Compound	Space group	System	Functional	Result
YAl3O6	C2/m	+0.75% biaxial strain in the (001) plane	DFT (PBE)	longest distance from Y to its first shell of neighbours 2.380 Å; strain normal to the (001) plane -0.509 %
β-Y2Si2O7	-	+1.5% uniaxial strain along [010]	DFT (PBE)	longest distance from Y to its first shell of neighbours 2.333 Å; mean transverse strain -0.486 %
monoclinic Y2Sc3N5	C2/m	+3% uniaxial strain along [100]	DFT (PBEsol)	longest distance from Y to its first shell of neighbours 2.416 Å; mean transverse strain -0.534 %
orthorhombic Y3Ru	Pnma	-1% biaxial strain in the (001) plane	DFT (PBEsol)	longest distance from Y to its first shell of neighbours 2.927 Å; strain normal to the (001) plane 0.936 %
monoclinic YLuSi2O7	C2/m	-1% biaxial strain in the (100) plane	DFT (r2SCAN)	longest distance from Y to its first shell of neighbours 2.318 Å; strain normal to the (100) plane 1.116 %
monoclinic YInN2	C2/m	+2% uniaxial strain along [100]	DFT (PBEsol)	longest distance from Y to its first shell of neighbours 2.446 Å; mean transverse strain -0.466 %
monoclinic YScTa2O8	P2	-1.5% uniaxial strain along [100]	DFT (LDA)	longest distance from Y to its first shell of neighbours 2.303 Å; mean transverse strain 1.235 %
YSc6N7	C2/m	+1% biaxial strain in the (010) plane	DFT (PBEsol)	longest distance from Y to its first shell of neighbours 2.350 Å; strain normal to the (010) plane -0.461 %
YBa2Cu3O7	Pmmm	-	DFT (r2SCAN)	longest distance from Y to its first shell of neighbours 2.401 Å
triclinic Y6NiI10	P-1	+0.75% uniaxial strain along [001]	DFT (PBEsol)	longest distance from Y to its first shell of neighbours 2.640 Å; mean transverse strain -0.112 %
YSc3AlN5	Imm2	+2.4% biaxial strain in the (010) plane	DFT (r2SCAN)	longest distance from Y to its first shell of neighbours 2.435 Å; strain normal to the (010) plane -1.433 %
orthorhombic YHfC4	Pmmm	-1% biaxial strain in the (001) plane	DFT (PBEsol)	longest distance from Y to its first shell of neighbours 2.910 Å; strain normal to the (001) plane 0.298 %
orthorhombic Y2Re4SiGeC2	Amm2	-	DFT (PBE)	longest distance from Y to its first shell of neighbours 3.415 Å
YSc2Ga2N5	Imm2	+0.8% uniaxial strain along [001]	DFT (r2SCAN)	longest distance from Y to its first shell of neighbours 2.419 Å; mean transverse strain -0.178 %
monoclinic YInGa4Al2N8	Pm	+1.2% uniaxial strain along [100]	DFT (PBEsol)	longest distance from Y to its first shell of neighbours 2.227 Å; mean transverse strain -0.348 %
monoclinic Y2GeSiO7	Cm	+2% uniaxial strain along [001]	DFT (PBEsol)	longest distance from Y to its first shell of neighbours 2.326 Å; mean transverse strain -0.673 %